{"compound": "Ga5AlP5Sb", "space_group": "Pmm2, no. 25", "system": "neutral Ga monovacancy (VGa) (site 2 of 5), 24-atom host supercell", "method": "r²SCAN", "mean outward shift of the defect site's first shell of neighbours [Å]": -0.042, "largest shift of a host atom [Å]": 0.136}
{"compound": "RaSnF6", "space_group": "R-3, no. 148", "system": "neutral F monovacancy (VF), 24-atom host supercell", "method": "HSE", "mean outward shift of the defect site's first shell of neighbours [Å]": -0.135, "largest shift of a host atom [Å]": 0.213}
{"compound": "MgLaCoAl2", "space_group": "P4/mmm, no. 123", "system": "neutral Al on the La site (AlLa), 30-atom host supercell", "method": "r²SCAN", "mean outward shift of the defect site's first shell of neighbours [Å]": -0.256, "largest shift of a host atom [Å]": 0.292}
{"compound": "YbBi2O4Br", "space_group": "P4/mmm, no. 123", "system": "neutral Bi on the Yb site (BiYb), 32-atom host supercell", "method": "r²SCAN", "mean outward shift of the defect site's first shell of neighbours [Å]": -0.109, "largest shift of a host atom [Å]": 0.109}
{"compound": "Au12AgIn3", "space_group": "Amm2, no. 38", "system": "neutral Au monovacancy (VAu) (site 2 of 6), 32-atom host supercell", "method": "r²SCAN", "mean outward shift of the defect site's first shell of neighbours [Å]": -0.062, "largest shift of a host atom [Å]": 0.138}
{"compound": "Cd3ZnSe4", "space_group": "Amm2, no. 38", "system": "neutral Se monovacancy (VSe) (next to 2 Cd and 2 Zn), 32-atom host supercell", "method": "r²SCAN", "mean outward shift of the defect site's first shell of neighbours [Å]": -0.023, "largest shift of a host atom [Å]": 0.699}
{"compound": "GaAl5As2Sb4", "space_group": "P3m1, no. 156", "system": "neutral As on the Sb site (AsSb) (site 4 of 4), 48-atom host supercell", "method": "r²SCAN", "mean outward shift of the defect site's first shell of neighbours [Å]": -0.132, "largest shift of a host atom [Å]": 0.141}
{"compound": "Ca2IrRh3", "space_group": "R-3m, no. 166", "system": "neutral Rh monovacancy (VRh), 24-atom host supercell", "method": "r²SCAN", "mean outward shift of the defect site's first shell of neighbours [Å]": 0.040, "largest shift of a host atom [Å]": 0.082}
{"compound": "La2Ni3P4", "space_group": "P-4m2, no. 115", "system": "neutral P monovacancy (VP) (3-fold site), 36-atom host supercell", "method": "r²SCAN", "mean outward shift of the defect site's first shell of neighbours [Å]": 0.229, "largest shift of a host atom [Å]": 0.353}
{"compound": "In4GaAl3N8", "space_group": "Pm, no. 6", "system": "neutral Ga on the In site (GaIn) (site 4 of 4), 32-atom host supercell", "method": "r²SCAN", "mean outward shift of the defect site's first shell of neighbours [Å]": -0.154, "largest shift of a host atom [Å]": 0.167}
{"compound": "NbSe2ICl", "space_group": "P-1, no. 2", "system": "neutral I on the Cl site (ICl), 30-atom host supercell", "method": "r2SCAN+D3(BJ)", "mean outward shift of the defect site's first shell of neighbours [Å]": 0.066, "largest shift of a host atom [Å]": 0.154}
{"compound": "ScNi4As2", "space_group": "P4_2/mnm, no. 136", "system": "neutral Ni monovacancy (VNi), 28-atom host supercell", "method": "r²SCAN", "mean outward shift of the defect site's first shell of neighbours [Å]": -0.031, "largest shift of a host atom [Å]": 0.120}
{"compound": "HfZr2Zn3", "space_group": "P4/mmm, no. 123", "system": "neutral Zr monovacancy (VZr), 24-atom host supercell", "method": "r²SCAN", "mean outward shift of the defect site's first shell of neighbours [Å]": -0.178, "largest shift of a host atom [Å]": 0.180}
{"compound": "Ca2HfThBr12", "space_group": "Pmm2, no. 25", "system": "neutral Br monovacancy (VBr) (site 1 of 8), 32-atom host supercell", "method": "rVV10", "mean outward shift of the defect site's first shell of neighbours [Å]": 0.240, "largest shift of a host atom [Å]": 0.247}
{"compound": "Ru3PtPd2Si3", "space_group": "Pm, no. 6", "system": "neutral Ru on the Si site (RuSi) (site 3 of 3), 36-atom host supercell", "method": "r²SCAN", "mean outward shift of the defect site's first shell of neighbours [Å]": 0.042, "largest shift of a host atom [Å]": 0.982}
{"compound": "Ti2Ga5", "space_group": "P4/mbm", "system": "neutral Ga-on-Ti antisite, 42-atom cell", "method": "r²SCAN", "mean outward shift of the defect site's first shell of neighbours [Å]": 0.028, "largest shift of a host atom [Å]": 0.128}